rev-vdW-DF2 predicts that Sc(CH3NC(CH3)NCH2)(Me-amd)2 adsorbed on Sc/Si-terminated ScSi(010) (axes c < a < b) (Me-amd: N,N'-dimethylacetamidinate) (remark: the program warned about an electronic state) has a max. Sc-C bond length (adsorbate) of 2.67 Å and a maximum C–C bond distance in the adsorbate of 1.51 Å. rev-vdW-DF2 gives Sc(cyclo[C(CH2)CHCHCHCH])(MeCp)2 adsorbed on Al/Sc-terminated Al3Sc(111) (remark: a bond is so stretched that an adsorbate may be little more than its pieces) a max. Sc-C bond length (adsorbate) of 2.78 Å and a max. Sc-H bond length (adsorbate) of 2.25 Å.